Rh (Fm-3m), solute Si on the (111) surface, unreconstructed, with the B step (close-packed, with a triangular microfacet), on the vicinal (332) surface with terraces 12.3 Å wide, one Si per 8.0 Å of step by DFT-PBEsol (remark: the same calculation in r2SCAN+rVV10 missed its lab check) -> energy gain on moving from the preferred terrace site to the preferred step site (positive if more stable at the step) 0.42 eV, change in step energy per unit length on moving Si from the terrace to the step -52 meV/Å, log10 of the step-to-terrace site occupancy ratio (most stable site of each, dilute Boltzmann estimate at 25 °C) 7.0, log10 of the step-to-terrace site occupancy ratio (most stable site of each, dilute Boltzmann estimate at 200 °C) 4.4, log10 of the step-to-terrace site occupancy ratio (most stable site of each, dilute Boltzmann estimate at 400 °C) 3.1
Cu (copper) (Fm-3m), Pd solute atom at the (111) surface, unreconstructed vicinal (557), step type: A (close-packed, square microfacet), terrace width: 12.4 Å, coverage: 1 Pd/7.6 Å of step by RPBE on rescaled PBEsol geometries (remark: the same calculation in r2SCAN+rVV10 missed its lab check; the binding is too near zero to tell its sign) -> energy gain on moving from the preferred terrace site to the preferred step site (positive if more stable at the step) 0.03 eV, change in step energy per unit length on moving Pd from the terrace to the step -3 meV/Å, log10 of the step-to-terrace site occupancy ratio (most stable site of each, dilute Boltzmann estimate at 25 °C) 0.5, log10 of the step-to-terrace site occupancy ratio (most stable site of each, dilute Boltzmann estimate at 200 °C) 0.3, log10 of the step-to-terrace site occupancy ratio (most stable site of each, dilute Boltzmann estimate at 400 °C) 0.2
W (Im-3m), solute Si on the (110) surface, unreconstructed, with the step along [1-11], on the vicinal (5 4 -1) surface with terraces 11.6 Å wide, one Si per 8.2 Å of step by r2SCAN+rVV10 on rescaled PBEsol geometries (remark: this method missed its lab check) -> energy gain on moving from the preferred terrace site to the preferred step site (positive if more stable at the step) 0.48 eV, change in step energy per unit length on moving Si from the terrace to the step -59 meV/Å, log10 of the step-to-terrace site occupancy ratio (most stable site of each, dilute Boltzmann estimate at 25 °C) 8.2, log10 of the step-to-terrace site occupancy ratio (most stable site of each, dilute Boltzmann estimate at 200 °C) 5.2, log10 of the step-to-terrace site occupancy ratio (most stable site of each, dilute Boltzmann estimate at 400 °C) 3.6